First-principles data

r²SCAN run on MgZnY4Sc2N2 (I4/mmm) (remark: doubtful: the cell and its end members may not have kept one structure) finished: excess enthalpy over a mechanical mixture of P4/mmm MgY2ScN and P4/mmm ZnY2ScN = 9.474 meV/atom